DFT results

trigonal ordered SnSe<sub>1.5</sub>Te<sub>0.5</sub> (P3m1, No. 156); DFT (LDA) (remark: doubtful: it includes the strain energy of another functional's geometry); ΔH<sub>f</sub>: -0.12 eV per atom
orthorhombic MoAg (Cmmm, No. 65); DFT (LDA); ΔH<sub>f</sub>: 0.44 eV per atom